First-principles data

r2SCAN+rVV10 run on TaAu2 in Cmcm finished: V/N = 17.0 Å^3/atom
r²SCAN run on RbMn4O8 in #10 finished: rigidity modulus = 59 GPa, Young modulus = 156 GPa